| Compound | Space group | System | Functional | Remark | Result |
|---|---|---|---|---|---|
| Hf2TeS6 | No. 12 | hafnium-site niobium | r2SCAN+rVV10 with HSE06 band edges | further charges may be stable | unpaired electrons (charge +1) 0.00; unpaired electrons (charge 0) 1; unpaired electrons (charge -1) 2 |
| Cr2Bi6O15 | No. 37 | (010)-oriented surface, top layer O, then Bi | r2SCAN meta-GGA | - | outer atoms move out from slab middle (O) 0.06 Å |
| Al3NaCs2F12 | No. 166 | (01-12)-oriented surface, top layer half a layer of F, then F, from the bulk band edges | r2SCAN meta-GGA | - | ionization potential 9.17 eV |
| calcite-type indium(III) borate | - | vacancy on the oxygen sublattice | r2SCAN with HSE06 band edges | - | zero phonon line (hole capture at charge 0) 2.59 eV; relaxation energy (hole capture at charge 0) 1.45 eV; mean phonon energy (hole capture at charge 0) 62 meV; lower bound on the Huang Rhys factor (hole capture at charge 0) 23.3; classical barrier to nonradiative capture (hole capture at charge 0) 0.22 eV; emission peak if radiative (hole capture at charge 0) 1.14 eV |
| CuAl0.75In0.25S2 | I-42d | random alloy | r2SCAN meta-GGA | - | volume 19.0 Å³ per atom |
| GaInZn3O6 | No. 160 | vacancy on the gallium sublattice | HSE06 hybrid DFT | - | transition level above valence band (+1/-2) 0.94 eV; transition level below conduction band (+1/-2) 1.85 eV; transition level above valence band (-2/-3) 1.61 eV; transition level below conduction band (-2/-3) 1.18 eV |
| ordered Cd0.2Zn0.8S | No. 156 | vacancy on the cadmium sublattice, on the 1a site, fractional coordinates 0, 0, 0.21 | HSE06 hybrid DFT | further charges may be stable | transition level above valence band (+2/0) 0.23 eV; transition level below conduction band (+2/0) 2.33 eV; transition level above valence band (0/-1) 0.91 eV; transition level below conduction band (0/-1) 1.66 eV; transition level above valence band (-1/-2) 0.91 eV; transition level below conduction band (-1/-2) 1.65 eV |
| magnesium boronitride | No. 123 | vacancy on the nitrogen sublattice, multiplicity 1, Wyckoff letter c, fractional position 0.5, 0.5, 0 | HSE06 hybrid DFT | further charges may be stable | transition level above valence band (+3/+2) 0.11 eV; transition level below conduction band (+3/+2) 1.15 eV; transition level above valence band (+2/+1) 0.72 eV; transition level below conduction band (+2/+1) 0.54 eV; transition level above valence band (+1/0) 1.24 eV; transition level below conduction band (+1/0) 0.02 eV |
| PuBr3-type dysprosium trichloride | - | (021)-oriented surface, top layer Cl, then Dy, from the bulk band edges | HSE06 hybrid DFT | 4f levels left out | electron affinity 3.78 eV |
| SnBi4S7 | No. 164 | (0001)-oriented surface, top layer S, then Bi, S and Sn, from the bulk band edges | HSE06 hybrid DFT | - | electron affinity 5.23 eV |
| titanite-type TaAlCaO5 | - | aluminum-site silicon, at the defect's most favorable μ limit | r2SCAN with HSE06 band edges | further charges may be stable | formation energy with Fermi level in mid gap -1.26 eV |
| carbon | - | Cr_i diffusion, diamond-cubic, neutral | CCSD(T) embedded in RPA+ | At the highest saddle the closed shell isn't the lowest electronic state; In earlier runs, with structures that HSE06 relaxed itself, its barrier was 2.75 eV, so r2SCAN's may not suit this or the later methods; The program warned of embedding_orbital_count_uncertain | migration barrier (in all three dimensions) 3.33 eV |
| rhombohedral diarsenic tritelluride | - | neutral vacancy on the arsenic sublattice, arsenic-rich environment | r2SCAN+rVV10 | - | unrelaxed formation energy 1.25 eV |
| ordered Cd0.2Zn0.8Se | No. 160 | zinc-site chromium, 3a (0, 0, 0.8), allowed μi giving the lowest defect ΔHf | r2SCAN with HSE06 band edges | further charges may be stable | formation energy with Fermi level at valence band top (charge +2) 0.65 eV; formation energy with Fermi level at valence band top (charge +1) 0.26 eV; formation energy with Fermi level at valence band top (charge 0) 0.80 eV; formation energy with Fermi level at valence band top (charge -1) 2.53 eV |
| C14 Be2W | - | (10-10)-oriented surface, top layer half a layer of Be, then 2 Be and 2 Be | r2SCAN meta-GGA | - | work function 4.79 eV |
| Fe3V2Ge2 | No. 160 | (01-15)-oriented surface, top layer V, then Fe and Ge, from the bulk band edges | HSE06 hybrid DFT | - | ionization potential 4.44 eV |